Compound  Symmetry  System  Theory  Remark  Formation enthalpy [eV]
monoclinic HfO$_2$  -  point defect Vac$_\text{O}^{0}$ (4-fold site), 24-atom cell, Hf-rich  GGA-PBEsol  -  1.0
ordered In$_{0.125}$Ga$_{0.125}$Al$_{0.75}$N  Pm, monoclinic  point defect Vac$_\text{N}^{0}$ (site 1 of 8), 32-atom cell, from the pure elements  GGA-PBE  doubtful: it includes the strain energy of another functional's geometry  4.3
cubic SrTiO3  Pm-3m  neutral O interstitial, 40-atom cell, from the pure elements  GGA-PBEsol  doubtful: it includes the strain energy of another functional's geometry  3.7
Ru$_2$CoCuAl$_8$  P4/mmm, tetragonal  point defect N$_\text{i}^{0}$, 24-atom cell, from the pure elements  SevenNet-0 (machine-learned potential)  -  -0.4
Ti$_4$CdAlC$_2$  P$\bar{6}$m2, hexagonal  point defect Vac$_\text{Al}^{0}$, 32-atom cell, from the pure elements  PET-OMAD-S (machine-learned potential)  -  2.5
ordered In$_{0.4}$Ga$_{0.2}$Al$_{0.4}$P  Cm, monoclinic  point defect In$_\text{i}^{0}$, 30-atom cell, from the pure elements  PBE+D3  doubtful: it includes the strain energy of another functional's geometry  3.8
anti-rutile Ti$_2$N  -  point defect H$_\text{i}^{0}$, 24-atom cell, Ti-rich  PET-MAD-S 1.6 (machine-learned potential)  -  -0.3
Cu$_2$As  P4/nmm, tetragonal  point defect N$_\text{i}^{0}$, 24-atom cell, Cu-rich  PET-OMat-S (machine-learned potential)  -  2.2
ordered HfPtS$_{3.5}$Se$_{0.5}$  P1, triclinic  point defect Hf$_\text{i}^{0}$, 24-atom cell, from the pure elements  r2SCAN+rVV10  doubtful: it includes the strain energy of another functional's geometry  -2.4
BaTiSi$_3$O$_9$  P$\bar{6}$c2, hexagonal  point defect Li$_\text{i}^{0}$, 28-atom cell, from the pure elements  GGA-PBEsol  -  0.0
ordered Ba$_{0.5}$Sr$_{0.5}$HfO$_3$  Cmmm, orthorhombic  point defect Vac$_\text{O}^{0}$ (site 1 of 2), 30-atom cell, from the pure elements  GGA-PBE  -  6.5
ordered In$_{0.6}$Ga$_{0.4}$P$_{0.6}$As$_{0.4}$  Cm, monoclinic  point defect Ga$_\text{In}^{0}$ (next to 1 As and 3 P), 30-atom cell, from the pure elements  GGA-PBE  -  -0.2
Sn2Si3C4Ge  P3m1  neutral C vacancy (next to 3 Si and 1 Sn), 40-atom cell, from the pure elements  r²SCAN  doubtful  1.6
chalcopyrite MgSiN$_2$  -  point defect Mg$_\text{Si}^{0}$, 32-atom cell, from the pure elements  PET-OMat-S (machine-learned potential)  -  5.7
ordered Mg$_{0.375}$Zn$_{0.625}$S$_{0.5}$Se$_{0.5}$  Pm, monoclinic  point defect O$_\text{i}^{0}$, 32-atom cell, from the pure elements  GGA-PBEsol  -  -0.9
TiCrC2  R-3m  neutral Ti-on-Cr antisite, 28-atom cell, from the pure elements  SevenNet-l3i5 (machine-learned potential)  -  -1.7
orthorhombic RuB$_2$  -  point defect B$_\text{i}^{0}$, 24-atom cell, B-rich  WC  doubtful: it includes the strain energy of another functional's geometry  2.8
TiMoN$_2$  P6$_3$/mmc, hexagonal  point defect Ti$_\text{Mo}^{0}$, 32-atom cell, from the pure elements  MACE-MPA-0 (machine-learned potential)  -  -2.2
Ti$_3$MoSi$_8$  Imm2, orthorhombic  point defect Vac$_\text{Si}^{0}$ (next to 2 Mo, 4 Si and 2 Ti), 36-atom cell, from the pure elements  GGA-PBE  -  0.3
γ-GaSe  -  point defect Se$_\text{Ga}^{0}$ (site 2 of 2), under -1% of biaxial strain in the (0001) plane, 28-atom cell, Ga-rich  PBE+D3(BJ)  -  4.0
SnGeSi$_4$  P2$_1$, monoclinic  point defect Ge$_\text{Si}^{0}$ (next to 2 Ge and 2 Sn), 24-atom cell, from the pure elements  r²SCAN  -  -0.1
Ge$_2$SiN$_4$  Cc, monoclinic  point defect Vac$_\text{Ge}^{0}$ (site 1 of 2), 28-atom cell, from the pure elements  GGA-PBEsol  doubtful: it includes the strain energy of another functional's geometry  8.5
L12 MnPt$_3$  Pm$\bar{3}$m, cubic  point defect Pt$_\text{Mn}^{0}$, 32-atom cell, Mn-rich  PET-OMat-S (machine-learned potential)  -  2.1
In2Al2AsSb3  Pm  neutral Al vacancy (site 1 of 4), 32-atom cell, from the pure elements  r2SCAN+rVV10+SOC  doubtful: it includes the strain energy of another functional's geometry  2.6